With PBEsol, we obtain for Ti4Ag3AuCd8 (space group I4/mmm) (on the lattice of Ti4Ag3AuZn8) a mean nearest-neighbor separation of 2.748 Å and a ⟨d⟩ from the Cd site to its 12 NNs of 2.786 Å.
Calculations on InCs2H5 (space group P4/mmm) ([110] axis strained uniaxially by -1%) with DSH yield a calculated Eg^dir of 4.129 eV.
With r²SCAN, we obtain for Zn4AuCdSr2 (space group Pm) a ⟨d⟩ from the Sr site to its 17 NNs of 3.452 Å.
Calculations on Nb5WV4 (space group P4/mmm) with PBEsol yield a volume of 15.6 Å³ per atom.
With HSE06+D3(BJ), we obtain for Zr2HfS2Se4 (space group P3m1) a calculated E_gap of 1.03 eV.
With rev-vdW-DF2, we obtain for PtMo2VSe8 (space group P2/m) a magnetic moment of 0.10 μB per atom.
With Stillinger-Weber (force field), we obtain for Hg4Se2STe (space group I-42m) a volume of 28.6 Å³ per atom.
With r²SCAN, we obtain for AlCu5Ni6 (space group Immm) ([010] axis strained uniaxially by -2%) a volume of 11.0 Å³ per atom.
Calculations on AlCu2Pt2Co (space group Fmm2) with LDA yield a magnetic moment of 0.16 μB per atom.
Calculations on TiVGe (space group I4/mmm) with r2SCAN-L yield a DOS within ~0.2 eV of EF of 0.561 states/eV per atom.
With PBEsol, we obtain for Na5CuN2 (space group I4/mmm) (-0.5% uniaxial strain along [001]) a volume of 22.8 Å³ per atom.
With PBEsol, we obtain for Ni4PdTi (space group F-43m) ([001] axis strained uniaxially by +1.2%) a calculated E_gap of 0.00 eV.
With MACE-MPA-0 (machine-learned potential), we obtain for VZrHfS6 (space group R3) (remark: doubtful: it includes the strain energy of another functional's geometry) an enthalpy of formation of -1.25 eV per atom.
Calculations on Hf3Si2N (space group P-3m1) with HSE06 (remark: doubtful: it relaxed to a cell whose proportions differ from the given one's by over 8%) yield a DOS within ~0.2 eV of EF of 0.454 states/eV per atom.
With TPSS, we obtain for Ru3WHf2Si3 (space group Amm2) a calculated E_gap of 0.00 eV.
With r2SCAN+rVV10, we obtain for C2H8ZnN2O4Te2 (space group P21/c) (at 8 GPa) an a of 7.216 Å, a lattice constant b of 9.411 Å, a c of 6.024 Å, a calculated density of 3.715 g/cm3, a mean nearest-neighbor separation of 1.175 Å and a ⟨d⟩ from the Zn site to its 6 NNs of 2.077 Å.